SrCa2O3 (P-3m1), temperature: 500 / Boltzmann equation in r2SCAN / mean lattice thermal conductivity at 500 K by the Boltzmann equation in r2SCAN: 5.21 W/(m K) / lattice thermal conductivity in its worst direction at 500 K by the Boltzmann equation in r2SCAN: 4.76 W/(m K) / ratio of the best direction's lattice thermal conductivity to the worst's at 500 K by the Boltzmann equation in r2SCAN: 1.14 / mean width of the phonons, as a share of their frequency, at 500 K by the Boltzmann equation in r2SCAN: 4.17 % / share of the lattice thermal conductivity that is tunnelling between modes at 500 K by the Boltzmann equation in r2SCAN: 6.45 %